Computed values

NiFeRu₂ (C2/m) (+2.4% equibiaxial strain in (001)) was studied in PBEsol, where its longest Fe bond length in the first coordination shell equals 2.654 angstrom and its lattice strain perpendicular to the (001) planes equals -2.097 %.
Fe₅Mn₅B₄Si₂ (Cm) (-1% equibiaxial strain in (001)) was studied in PBEsol, where its longest Fe bond length in the first coordination shell equals 2.499 angstrom and its lattice strain perpendicular to the (001) planes equals 0.632 %.
Within PBE, Fe3Co2Ni (Cmmm) (-2% biaxial strain in the (001) plane) is found to have a longest Fe bond length in the first coordination shell of 3.119 angstrom and a lattice strain perpendicular to the (001) planes of 3.377 %.
Fe3Ni4Hg (Pmmm) was studied in PBE, where its longest Fe bond length in the first coordination shell equals 2.748 angstrom.
Within PBEsol, NiCo₂FeB₄ (Amm2) (+1.2% [001] uniaxial strain) is found to have a longest Fe bond length in the first coordination shell of 2.099 angstrom and a mean transverse strain ε_trans of -0.378 %.
ordered FeSe₀.₇₅Te₀.₂₅ (Pmm2) was studied in PBEsol, where its longest Fe bond length in the first coordination shell equals 2.588 angstrom.
FeNbSe4 (Cm) (-1% biaxial strain in the (100) plane) was studied in PBE+D3(BJ), where its longest Fe bond length in the first coordination shell equals 2.431 angstrom and its lattice strain perpendicular to the (100) planes equals 0.721 %.
Within PBEsol, BiGaFe₃Cr₃ (Pm) (-4.5% [100] uniaxial strain) (remark: doubtful) is found to have a longest Fe bond length in the first coordination shell of 3.267 angstrom and a mean transverse strain ε_trans of 2.428 %.